First-principles data

| formula | space group | theory | result |
|---|---|---|---|
| Nb4GeC2S | #187 | DFT-r2SCAN | average Bader charge of Nb 1.49 e; average Bader charge of Ge -0.94 e; average Bader charge of C -1.87 e; average Bader charge of S -1.26 e |
| SrPdZn | P63/mmc | DFT-r2SCAN | ε1 at 633 nm -7.1; optical dielectric constant (imaginary part, 633 nm) 12 |
| ScTiV2O6 | #146 | r2SCAN+U | C15 2.3 GPa |
| La3InGe2 | #71 | DFT-r2SCAN | intraband plasma frequency 1.99 eV; root-mean-square Fermi velocity 2.49 ×10⁵ m/s; ρ0 × λ 34.1 ×10⁻¹⁶ Ω m²; minimum plasma energy ħω_p 1.68 eV; largest principal value of ωp 2.37 eV; figure of merit ρλ along the optimal transport axis 24.6 ×10⁻¹⁶ Ω m² |
| K2SeF6 | #164 | r2SCAN+SOC | bandgap (r2SCAN, SOC included) 4.24 eV |
| Na3PdGa3O8 | #166 | DFT-r2SCAN | principal EFG component Vzz at the Na site -1.10 ×10²¹ V/m²; EFG asymmetry parameter η at the Na site 0.42; magnitude of the Na quadrupole coupling constant 2.78 MHz; highest zero-field quadrupole resonance frequency of the Na nuclei 1.43 MHz; principal EFG component Vzz at the Ga site 2.94 ×10²¹ V/m²; EFG asymmetry parameter η at the Ga site 0.12 |
| Ca2ZnHfS5 | Cmc21 | DFT-r2SCAN | calculated Eg 1.43 eV |
| SmRu2Ge2 | #139 | DFT-r2SCAN | distance between the nearest ruthenium and germanium atoms 2.43 Å; distance between the nearest samarium and ruthenium atoms 3.27 Å |
| Ba4GeN4 | #2 | DFT-r2SCAN | per-atom electron population of the occupied Ba(5p) states 5.9; barycentre of the filled part of the Ba 5p band referenced to the valence band edge Ev -12.47 eV; per-atom electron population of the occupied Ge(4s) states 1.0; barycentre of the filled part of the Ge 4s band referenced to the valence band edge Ev -9.61 eV; per-atom electron population of the occupied Ge(4p) states 1.5; barycentre of the filled part of the Ge 4p band referenced to the valence band edge Ev -3.68 eV |
| PON3F2 | P-1 | r2SCAN+rVV10 | effective mass of holes at 5° to the b-axis 4.3 mₑ; hole effective mass at 5 degrees from the crystallographic a direction 9.3 mₑ |
| Co5Pt4 | #139 | DFT-r2SCAN | intraband plasma frequency 5.55 eV; root-mean-square Fermi velocity 4.48 ×10⁵ m/s; ρ0 × λ 10.2 ×10⁻¹⁶ Ω m²; minimum plasma energy ħω_p 5.41 eV; largest principal value of ωp 5.82 eV; figure of merit ρλ along the optimal transport axis 8.09 ×10⁻¹⁶ Ω m² |
| CoNiRh | #107 | DFT-r2SCAN | total magnetic moment per atom 1.22 μB/atom |